DFT results

[PET-MAD-S 1.6 (machine-learned potential)] tetragonal TaRu5Si4 (P4/mmm), at p = 8 GPa (remark: without LO-TO splitting): top zone-centre optical mode = 455 1/cm
[r2SCAN] tetragonal TaV2Mo5 (I4/mmm), using the TaNb2Mo5 cell parameters (remark: without LO-TO splitting): top zone-centre optical mode = 283 1/cm
[PBEsol] hexagonal BaCaTe2 (P63/mmc) (remark: without LO-TO splitting): top zone-centre optical mode = 205 1/cm
[PBEsol] magnetite (Fe3O4) (Fd-3m), at p = 20 GPa (remark: doubtful: the run may have ended in a false, metastable or unconverged electronic or spin state; without LO-TO splitting): top zone-centre optical mode = 695 1/cm [experiment: Fe3O4 (inverse spinel, Fd-3m) at ambient pressure: highest zone-centre phonon 668 cm⁻¹ (A1g Raman mode, Raman spectroscopy)]
[SG4] hexagonal Ca3SeC3 (P-6m2), -2.25% [0001] uniaxial strain, lateral dimensions fixed (remark: without LO-TO splitting): top zone-centre optical mode = 1738 1/cm
[r2SCAN] trigonal In3Ga3As4Sb2 (P3m1) (remark: without LO-TO splitting): top zone-centre optical mode = 257 1/cm
[PBEsol] LiH3N3C3O3Cl (R3m) (remark: without LO-TO splitting): top zone-centre optical mode = 3041 1/cm
[r2SCAN] TiMnCoGe (F-43m) (remark: without LO-TO splitting): top zone-centre optical mode = 298 1/cm